Calculated properties

Lu₂ScAuO₆ (#2) was studied in SevenNet-0 (machine-learned potential), where its enthalpy of formation equals -2.80 eV per atom. Within PBEsol, MnNi₆Cu (#123) is found to have an enthalpy of formation of -0.02 eV per atom. Al₇PSb₆ (#119) was studied in PBEsol+SOC (remark: doubtful: it includes the strain energy of another functional's geometry), where its enthalpy of formation equals -0.14 eV per atom. Within HSE06, La₄Pb₂O (#139) (remark: doubtful: it includes the strain energy of another functional's geometry) is found to have an enthalpy of formation of -1.38 eV per atom. Zr₄GaSiC₂ (#187) was studied in r2SCAN, where its enthalpy of formation equals -0.87 eV per atom. ScIn₃S₆ (#155) (R32 ordering, 50% unlike pairs) was studied in TM (remark: doubtful: it includes the strain energy of another functional's geometry), where its enthalpy of formation equals -0.99 eV per atom. Within r2SCAN, GaBSbAs (Pmm2) is found to have an enthalpy of formation of 0.10 eV per atom. WMo₂Se₂Te₄ (#187) was studied in r2SCAN+rVV10, where its enthalpy of formation equals -0.36 eV per atom. Within HSE06, CdIn₃Ir₄Rh₄Al₄ (#215) (remark: doubtful: it includes the strain energy of another functional's geometry) is found to have an enthalpy of formation of -0.73 eV per atom. high-pressure orthorhombic FeP₄ was studied in HSE06, where its enthalpy of formation equals -0.26 eV per atom. Within r2SCAN, TiF₃Cl (#221) is found to have an enthalpy of formation of -2.63 eV per atom. Within r2SCAN+rVV10, RhAu₈ (#139) (remark: doubtful: it includes the strain energy of another functional's geometry) is found to have an enthalpy of formation of 0.05 eV per atom. Mg₂ZrSnO₆ (#146) was studied in HSE06, where its enthalpy of formation equals -2.73 eV per atom. Within rev-vdW-DF2, PbSnO2 (Pmmn) is found to have an enthalpy of formation of -1.15 eV per atom. TaCu5 (P-62m) was studied in r2SCAN, where its enthalpy of formation equals 0.10 eV per atom. CuO₂F (#20) was studied in PBEsol, where its enthalpy of formation equals -0.67 eV per atom. Within LDA+SOC, BaAgZn2 (R-3m) is found to have an enthalpy of formation of -0.19 eV per atom. Within r2SCAN, Fe4Co3Pt2 (Imm2) is found to have an enthalpy of formation of -0.14 eV per atom. Within HSE06, Nb₂MoReS₈ (#156) (remark: doubtful: it includes the strain energy of another functional's geometry) is found to have an enthalpy of formation of -0.90 eV per atom. Ca₃BeN₂O (#123) was studied in RPA@r2SCAN, where its enthalpy of formation equals -1.68 eV per atom. Within PBEsol, Ba₃SrGe₂O₆ (#164) is found to have an enthalpy of formation of -2.40 eV per atom. Within PBEsol, Ba₂IrO₆ (#225) is found to have an enthalpy of formation of -1.69 eV per atom. Ti₄GeN₂ (#63) was studied in r2SCAN, where its enthalpy of formation equals -1.44 eV per atom. OsSnPb (#46) was studied in PBEsol, where its enthalpy of formation equals 0.36 eV per atom. Pt2GaSn (Fdd2) was studied in r2SCAN, where its enthalpy of formation equals -0.64 eV per atom. Within HSE06, Nb₂RuTi₃ (#194) is found to have an enthalpy of formation of -0.29 eV per atom. Within RPA@PBEsol, GaNi2Al (Fm-3m) (remark: doubtful: it includes the strain energy of another functional's geometry) is found to have an enthalpy of formation of -0.49 eV per atom. Within SevenNet-l3i5 (machine-learned potential), C14H12N2O4 (P-1) (remark: doubtful: it includes the strain energy of another functional's geometry) is found to have an enthalpy of formation of -0.30 eV per atom. Within r2SCAN, C₂N₄O₄Se₃ (#15) (remark: doubtful: it includes the strain energy of another functional's geometry) is found to have an enthalpy of formation of 0.37 eV per atom. Within rSCAN, Rb₂HfClBr₅ (#107) (remark: doubtful: it includes the strain energy of another functional's geometry) is found to have an enthalpy of formation of -2.03 eV per atom. Within PET-OMat-S (machine-learned potential), CuAl8 (I4/mmm) is found to have an enthalpy of formation of -0.02 eV per atom. PtTiGeSi (#99) was studied in LDA, where its enthalpy of formation equals -0.52 eV per atom.